DFT results

formula  symmetry  system  method  remark  surface energy [J/m2]
triclinic ordered NaBa1.5Ca2.5B3N6  P-1  (010) facet  DFT (r2SCAN)  may be polar  1.12
tetragonal Ga4Pt3K  P4/mmm  (001) facet  DFT (r2SCAN)  -  0.57
orthorhombic Cu2SiO3  Amm2  (010) facet  DFT (r2SCAN)  may be polar  0.95
tetragonal BiTiZr  I4/mmm  (112) facet  r2SCAN+rVV10  -  1.28
inverse perovskite InLa3O  -  (110) facet  r2SCAN+rVV10  -  1.29
BeTe  P63mc  (10-10) surface  DFT (r2SCAN)  -  0.50
monoclinic WEu4O7  P21  (11-1) facet  DFT (r2SCAN)  -  0.87
monoclinic NbO(PO4) (niobium oxyphosphate)  P21/c  (100) facet  DFT (r2SCAN)  -  0.65
trigonal In2TeO6 (indium tellurate)  P321  (11-21) facet  r2SCAN+rVV10  may be polar  1.50
TiNiSi-type OsNbSi  -  (012) facet  DFT (r2SCAN)  -  2.65
orthorhombic Cs2GeCl4  Pnma  (012) facet  r2SCAN+rVV10  -  0.25
Ca2GaAl3O8  Pm  (101) surface  DFT (r2SCAN)  -  1.19
monoclinic PbGe7O16  P2  (100) facet  DFT (r2SCAN)  -  1.01
monoclinic ordered Cs2CuMgGaSe2.5S1.5  C2  (110) facet  DFT (r2SCAN)  may be polar  0.35
filled skutterudite Ir4BaAs12  -  (310) facet  r2SCAN+rVV10  -  1.12
cubic Ti4Mn3LaO12  Im-3  (100) facet  DFT (r2SCAN)  perhaps lowered by a distortion  1.41